Calculated properties

## AgCuHgGeS4 (I-4, #82), zinc replacing copper, 1 in 4
SG4 results
energy of substitution: -0.13 eV

## BaO2F (R3m, #160)
r2SCAN results
cell length a: 4.768 Å
lattice constant c: 9.460 Å

## Ca2Ir4ZnGe3 (C222, #21), gallium replacing germanium (5-fold site), 1 in 9
HSE06 results
energy of substitution: 0.24 eV

## La2VIr4Si3 (P-4m2, #115), germanium replacing silicon (5-fold site), 1 in 9
OFR2 results
near-Fermi-level density of states (DOS, window half-width ≈ 0.4 eV): 0.656 states/eV per atom
spin polarization around the Fermi energy: -5.24 %
maximum local spin moment: 0.657 Bohr magnetons